formula	symmetry	case	theory	remark	result
C-type yttrium oxide	-	Sb<sub>Y</sub> center, on the Y site with 6 O neighbours at a mean 2.28 Å, net spin 0 μB at charge -2 and 1 μB at charge -3	r²SCAN	it has rearranged away from the named sites; one charge is never the lowest (negative U); one vibration describes it poorly; one charge would lose its carrier to a band; the host also self-traps holes; such values missed their lab check	FWHM at 0 K of the luminescence from hole capture by a centre of charge -3 0.42 eV
rearranged, initially bare monoclinic ZrO<sub>2</sub>(001) surface at an adsorbed HCl coverage of 11.2 nm⁻²	-	1.07 nm² cell	r2SCAN+rVV10	a rebuilt layer, which a real surface needn't reach; from a provisional projection	ICOHP(H-O), mean for added H bonded to 1 O -9.02 eV; avg. H-O bond order from ICOBI, added H on 1 O 0.73
Fe at the coincidence interface of Mo(110) with bcc Ta(110)	-	one solute atom per 0.63 nm², matched at 9:8 surface cells, rotated by 19.5°, Ta strained by 1.1% and 1.1%	RPBE	not checked against measurements; an idealized interface, with no sites tried inside the Ta; an atom of the conductor has entered the other material	energy change on moving the solute from a substitutional site in bulk Mo to the most stable segregation site -0.78 eV
gaseous Mo(CO)5(SMe2)	-	name: pentacarbonyl(dimethyl sulfide)molybdenum	ωB97M-V//ωB97X-D3(BJ)	not checked against measurements	IE_v 7.46 eV; VEA 0.02 eV; adiabatic electron affinity (AEA) with the anion as a loose complex of fragments 0.67 eV; E(neutral) − E(anion) at the optimised anion geometry (weakly bound fragments) 2.20 eV
the reaction NiF2* → NiF* + F* on Ni/Si-terminated NiSi(010) (axes b < a < c)	-	-	rev-vdW-DF2	this method puts whole depositions too far uphill	energy of reaction with all species adsorbed separately -1.56 eV
amorphous In-Ga-Zn-O (In:Ga:Zn = 2:3:1)	-	O atom (bonded to 2 In and 1 Ga at 1.84 to 2.15 Å), defect-free, quenched sample 7	r²SCAN	such values missed their lab check; a learned potential made the glass	¹⁷O QCC (C_Q) 5.03 MHz; asymmetry parameter of the nuclear quadrupole interaction 0.51
cubic cobalt aluminide (CoAl)	Pm-3m	under a constant hydrostatic pressure of 4 GPa, in shear on (110) along [001], other stresses relaxed, stress and strain counted from the hydrostatic state	r²SCAN	run without spin, though a magnetic state lies lower at the highest stress	effective elastic constant of the slowest sound wave at shear strain γ = 24.5% 8.1 GPa
surface reaction AlH<sub>3</sub>Cl* + ZrCl<sub>3</sub>* → ZrHCl<sub>3</sub>* + AlH<sub>2</sub>Cl* on Al-terminated D0_23-ZrAl<sub>3</sub>(110)	-	-	optB88-vdW//rev-vdW-DF2	the same calculation in rev-vdW-DF2 missed its lab check	energy barrier measured from the isolated adsorbed reactants 0.12 eV
fluorinated α-Al<sub>2</sub>O<sub>3</sub>(0001) with 10.2×10¹⁴ F/cm²	-	ligand transfer F* + HCOOH → HCOO* + HF, which hands HCOO to a top Al atom (originally bonded to 2 O and 2 F), 1.37 nm² cell	RPBE//r2SCAN+rVV10	not checked against measurements; the starting site has a lower form	adsorption energy of the unreacted molecule (negative = exothermic) -0.87 eV; overall reaction energy, separated reactants to separated products 0.25 eV; E(adsorbed products) − E(separated reactants) -0.07 eV; E<sub>des</sub> of the gaseous product 0.32 eV
the reaction 5 Ti(N(CH3)2)4(g) + 3/2 Si3H8(g) → Ti5Si3(s) + 20 CH3NCH2(g) + 13 H2(g) + 3/2 SiH4(g)	-	-	r2SCAN+rVV10//rev-vdW-DF2	this method missed its lab check, putting depositions too far uphill	reaction energy (electronic) 28.94 eV; Gibbs free energy of reaction at 200 °C and 1 bar partial pressure of each gas 7.26 eV; Gibbs free energy of reaction at 300 °C and 1 bar partial pressure of each gas 3.48 eV; Gibbs free energy of reaction at 400 °C and 1 bar partial pressure of each gas -0.33 eV
aqueous cleavage of the Ge-Si bond of Ge(OH)-Si at a corner of a ten-atom cage cut from silicon and capped with H, as on a (111) face, with Si elsewhere (a cluster model of SiGe) by HF2⁻	-	3 further explicit waters, etchant at 1 mol/L, direct path with no adduct	r2SCAN-D4/SMD//B3LYP-D4	this method missed its lab check; the change with temperature is unreliable; a lower path may exist; ωB97M-V's barriers for Ge and SiGe are far above those from measured etch rates	log10 of the reaction rate per bond in 1/s from the Eyring equation at 80 °C with 1 M etchant -8.5
amorphous In-Zn mixed oxide with a molar In-to-Zn ratio of 5:1	-	In atom (bonded to 6 O at 2.07 to 2.39 Å) (the higher in coupling of 2 such), defect-free, quenched sample 3	r²SCAN	such values missed their lab check, which had only other elements; a learned potential made the glass; the sign means little, as η is near 1	¹¹⁵In quadrupolar coupling constant C_Q -93 MHz; asymmetry parameter of the nuclear quadrupole interaction 0.92
GaN(0001), with OH on three in four of the top Ga atoms and H2O on the rest	-	surface Ga atom (bonded to 3 N, and to Cl of the adsorbate; 1.9 Å below the adsorbate-free surface's top heavy atom) beside reacted SiMe3Cl (split into C3H10OSi (with OH from the slab, with no bond to the surface) and Cl (on Ga)), coverage 0.95 per nm²	r2SCAN ΔSCF on r2SCAN+rVV10 geometries	its lab check passed, but had no case like this; the slab has an unscreened polarization field; the surface is metastable, as it has a lower form; other products may be lower	final-state contribution to the Ga 2p3/2 core-level shift relative to the substrate peak 0.14 eV
amorphous In-Ga-Zn oxide (In:Ga:Zn = 3:2:1)	-	O atom (bonded to 2 In and 1 Ga; to 3 In and 1 Ga without the defect; 3.87 Å from the defect) at an O vacancy holding one H (charge -1; as H on metal; the missing O was bonded to 3 In; nearest metals In at 1.9 Å, In at 2.0 Å, In at 2.4 Å, In at 3.0 Å and Ga at 3.5 Å)	HSE06 on r2SCAN geometries	such values missed their lab check; a learned potential made the glass; metals trap two of the electrons, and in HSE06 such forms are almost never as stable as charge +1	¹⁷O QCC (C_Q) 6.17 MHz
rutile germanium dioxide	P4<sub>2</sub>/mnm	B<sub>i</sub> center, charge +3, no free-carrier scattering, 1e20 defects/cm³, averaged over directions	PBEsol (partly with r2SCAN force constants) + T-matrix and Boltzmann transport	the same calculation in r2SCAN missed its lab check on dopants that give free carriers; the defect's scattering is probably a little low	lattice thermal conductivity κ<sub>L</sub> at 300 K for a boundary mean free path of 20 nm 11.1 W/m·K; lattice thermal conductivity κ<sub>L</sub> at 300 K for a boundary mean free path of 100 nm 18.1 W/m·K; lattice thermal conductivity κ<sub>L</sub> at 300 K for a boundary mean free path of 1000 nm 26.5 W/m·K
CH<sub>3</sub>OH* → CH<sub>3</sub>* + OH* on Ru(10-15) precovered with 8.9 O atoms/nm²	-	1.35 nm² cell	harmonic transition-state theory on RPBE//rev-vdW-DF2	the layer rearranges into a higher form than its reference, and a lower one may exist; the search may have missed a lower arrangement of the layer	log₁₀(k_−1/s⁻¹), reverse step, per site with θ = 1 for each reacting adsorbate, T = 300 °C -0.5